{"compound": "C6H3I2NO3", "space_group": "P-1", "method": "r2SCAN+D3(BJ)", "formation energy [eV/atom]": -0.17}
{"compound": "Ca2Rh", "space_group": "I4/mcm", "method": "DFT (PBEsol)", "formation energy [eV/atom]": -0.30}
{"compound": "F8GePb2", "space_group": "C2/m, monoclinic", "method": "WC", "remark": "doubtful: it includes the strain energy of another functional's geometry", "formation energy [eV/atom]": -2.53}
{"compound": "BCMn4", "space_group": "P4/mbm, tetragonal", "method": "DFT (r2SCAN)", "formation energy [eV/atom]": 0.14}
{"compound": "CoFeSn", "space_group": "P3m1, trigonal", "method": "PET-OMat-S (machine-learned potential)", "formation energy [eV/atom]": 0.06}
{"compound": "Ta6IrRh", "space_group": "Pm-3", "method": "MACE-MPA-0 (machine-learned potential)", "formation energy [eV/atom]": -0.38}
{"compound": "AuGa4PdTi2", "space_group": "Amm2, orthorhombic", "method": "DFT (PBEsol)", "formation energy [eV/atom]": -0.43}
{"compound": "Ta2Pt2S6TeSe", "space_group": "Cm", "method": "DFT (r2SCAN)", "formation energy [eV/atom]": -0.67}